Nb3NiS6 [P6_322], Ga_Ni center, 1 in 4
functional: r2SCAN meta-GGA
ΔE_sub: 0.14 eV

RuSn(110) surface [Pm-3m], 4.5 Å film
functional: DFT (PBEsol)
vacuum work function: 4.68 eV

MoTi [Pm-3m]
functional: revTPSS
N(E) within ~0.4 eV of E_F: 1.535 states/eV per atom

Bi2NiZr4(101) surface [I4/mcm], 11.5 Å film
functional: DFT (PBEsol)
N(E) within ~0.2 eV of E_F: 1.027 states/eV per atom

Al5MnPd4(101) surface [P4/mmm], 11.8 Å film
functional: HSE06 hybrid DFT
calculated band gap E_g: 0.00 eV

C2GeInSc4(11-20) surface [P-6m2], 6.6 Å film
functional: r2SCAN meta-GGA
E_surf: 1.43 J/m2

N2NbSc(11-20) surface [P6_3/mmc], 7.6 Å film
functional: HISS
remark: doubtful: the k-points may have missed a band edge, or a crossing of bands
CBM depth below vacuum: 3.13 eV

AuAg4In [P3m1], (11-20) surface, 8.9 Å film
functional: HSE06 hybrid DFT
vacuum work function: 4.08 eV

Si3Y4Zr [P-31m]
functional: rVV10
N(E) within ~0.4 eV of E_F: 0.781 states/eV per atom

InSb5Te9 [P3m1]
functional: r2SCAN+rVV10
lattice constant a: 4.282 Å
unit-cell edge length c: 30.71 Å

Co2Fe3Pt(10-10) surface [P-3m1], 7.0 Å film
functional: DFT (PBEsol)
average nearest-neighbor distance: 2.346 Å
separation of the film's two opposite outermost atomic planes: 5.630 Å
smallest interatomic separation: 2.272 Å

RbAg3Te2 [P-3m1], neutral H interstitial, 36-atom cell
functional: HSE06 hybrid DFT
calculated maximum bandgap in the neighbourhood of the Fermi energy: 1.226 eV
calculated energy of the lowest unoccupied state relative to the highest occupied state: 0.932 eV
net spin magnetisation per cell: 1 Bohr magnetons
largest on-site spin moment: 0.219 Bohr magnetons

manganese gallate [I-4], Al_Ga center (site 2 of 2), 1 in 10
functional: r2SCAN meta-GGA
remark: doubtful
ΔE_sub: -3.03 eV

AuCa2Sr [P4/mmm], V_Sr⁰ center, 32-atom cell
functional: HSE06 hybrid DFT
N(E) within ~0.4 eV of E_F: 0.787 states/eV per atom

ordered GaSe0.625S0.375 [P3m1], Sn_Ga center (site 2 of 8), 1 in 24
functional: MACE-MPA-0 (machine-learned potential)
remark: doubtful: it includes the strain energy of another functional's geometry
ΔE_sub: 1.05 eV

CsI3Zn(001) surface [C2/m], 12.3 Å film
functional: MS2
CBM depth below vacuum: 2.13 eV